Computed values

gaseous GaCl2Br, name: bromodichlorogallium by ωB97M-V//ωB97X-D3(BJ) -> Ga(4s) character of the attached electron's orbital at the anion's equilibrium geometry 36 %, Cl(3p) character of the attached electron's orbital at the anion's equilibrium geometry 22 %, Ga(4p) character of the attached electron's orbital at the anion's equilibrium geometry 20 %, Br(4p) character of the attached electron's orbital at the anion's equilibrium geometry 14 %, share of the attached electron's orbital in the relaxed anion not accounted for by the isolated atoms' occupied shells 7 %, root-mean-square orbital radius r_rms of the excess electron (relaxed anion) 2.1 Å
gas-phase dissociation 1,4-C6H4(NH2)2⁺ → C6H6N⁺ (SMILES Nc1cc[c]cc1) + NH2, parent molecule: 1,4-diaminobenzene by ωB97M-V//ωB97X-D3(BJ) (remark: not checked against measurements) -> D(0 K) 5.41 eV
the aqueous cleavage of the Si-Sb bond of SiH2(OH)-SbH2 (a cluster model of antimony-doped silicon) by HF2⁻, 3 further explicit waters, etchant at 1 mol/L, associative path by LC-ωPBE-D3(BJ)/SMD//B3LYP-D4 (remark: this method missed its lab check; the vibrations don't confirm a saddle) -> Gibbs free energy barrier at 25 °C (largest rise from the reactants or any preceding minimum) 49.5 kJ/mol, log10 of the reaction rate per bond in 1/s from the Eyring equation at 25 °C with 1 M etchant 4.1
amorphous Ta2O5 with 4.7 OH per nm², reaction O-H* + MoO2Cl2 → O-MoO2Cl* + HCl at a full inhibitor layer of butanethiol (bound by BuSH + OH* → C4H9S* + H2O; 3.1 per nm²), less one molecule per cell,, 1.27 nm² cell by r2SCAN+rVV10 (remark: an unconfirmed saddle; one patch of a glass that a learned potential made; the slab has a lower form) -> net Bader charge of the reacting O atom at the TS -1.25 e, net Bader charge of the reacting H atom at the TS 0.52 e, net Bader charge of the reacting Mo atom at the TS 2.59 e, net Bader charge of the reacting Cl atom at the TS -0.58 e
CH₂NH₂/IrAl(110) with mixed Al/Ir termination by rev-vdW-DF2 (remark: this method missed its lab check) -> formation energy E_f with respect to gaseous CH₄, NH₃ and H₂ 0.35 eV
adsorbed NbCl₅ on alpha-quartz SiO₂(0001), 9.7 geminal SiOH/nm², intact molecule, surface coverage 0.70 nm^-2 by rev-vdW-DF2//r2SCAN+rVV10 (remark: the same calculation in r2SCAN+rVV10 missed its lab check) -> adsorption energy E_ads (negative = exothermic) -0.74 eV
a-InGaZnO₄ (low density, 5.24 g/cc), O atom (bonded to 2 Ga and 1 Zn; 3.72 Å from the defect) at interstitial H (charge +1; as a hydroxyl; nearest metals In at 2.6 Å, Zn at 2.7 Å, Zn at 2.7 Å, Zn at 2.7 Å and Ga at 3.3 Å) by LAK on r2SCAN geometries (remark: such values missed their lab check; a learned potential made the glass) -> ¹⁷O NMR quadrupolar coupling parameter C_Q 4.95 MHz
reaction Ir(EtCp)(cod)* → Ir(cyclo[CCH2CH2CHCHCH2CH2CH])(EtCp)* + H* on Ir(111) precovered with 3.7 NH per nm², 1.61 nm² cell, cod: 1,5-cyclooctadiene by rev-vdW-DF2 (remark: the search may have missed a lower arrangement of the layer) -> d(C–H) at the transition state for the bond being cleaved 1.72 Å, magnitude of the imaginary frequency at the transition state in the rigid-slab approximation 735 cm⁻¹, net Bader charge of the adsorbate at the transition state 0.03 e, E_ZPE(TS) − E_ZPE(IS) -0.23 eV
amorphous Zn2SiO4, reaction Zn-O + H2O → Zn-OH + H-O of one molecule with one Zn-O bond, at one 2.09 Å bond picked for a low product, with the attacked Zn bonded to 4 O, and the leaving O to 1 Si and 2 Zn at angles of 97° and 137° to the bond by PBE0-D3(BJ) on r2SCAN+rVV10 geometries (remark: a learned potential made the glass; a higher saddle may lie on the way) -> calculated transition-state band gap at Γ 4.90 eV
silicon oxycarbide (amorphous, 9 at% C, 0 at% H, model formula Si₄₂C₁₀O₆₄), one triplet O2 molecule, at one cell's bottleneck, in a ring of 6 Si, 1 C and 5 O atoms, centred 1.7 Å from the nearest atom of the undisturbed glass, closest contact O to O 2.31 Å, at the transition state by r2SCAN+rVV10 (remark: the glass is a bond-switching model; the search can miss sites where the gas takes an electron or reacts) -> highest harmonic normal-mode frequency of the gas species with the glass network fixed 1570 cm⁻¹, rigid-host harmonic frequency ω of guest mode 2 (in descending order of frequency) 340 cm⁻¹, harmonic vibrational frequency of the guest's 3rd highest mode with the glass atoms frozen 320 cm⁻¹, harmonic vibrational frequency of the guest's 4th highest mode with the glass atoms frozen 290 cm⁻¹, harmonic vibrational frequency of the guest's 5th highest mode with the glass atoms frozen 230 cm⁻¹
free pair of neutral sodium and cesium atoms, lowest unrestricted SCF solution located by scalar-relativistic r2SCAN -> twice the total spin projection (2S_z) at 3.25 Å 0.00
pristine ruthenium (0001) substrate, Cl atom (in Cl3W; bonded to W) of reacted WCl5 (split into Cl3W (on Ru) and 2 × Cl (on Ru)), at a coverage of 0.99/nm² by RPBE ΔSCF on r2SCAN+rVV10 geometries (remark: its lab check passed, but had no case like this; other products may be lower) -> Fermi-referenced Cl 2p3/2 XPS binding energy calibrated to a single measured peak 197.88 eV